First-principles data

[r2SCAN meta-GGA] Ti at the Σ11 (113)[1-10] symmetric tilt grain boundary in fcc Cu, most stable site, one solute atom per 0.85 nm²: r_min(Ti–Cu) measured from the solute = 2.57 Å, Bader charge on the Ti solute atom = 1.40 e, Hirshfeld spin moment of the Ti solute = 0.00 μB, V_Voronoi of the Ti solute = 12.8 Å^3